Simulation summary

formula & system & theory & remark & intensity-weighted centroid of the harmonic frequencies [cm-1] \\
\hline
silicon (001) (clean, 2x1 reconstruction) & band of the bend of GeH bonded to Ge and two Si (2 modes per cell) at the reacting site after the step SiHCl3(g) → SiCl3* + H* (at the two atoms of one dimer (bare Ge and bare Ge)), 2.4 nm² cell & rev-vdW-DF2 & the product may have lower forms & 533 \\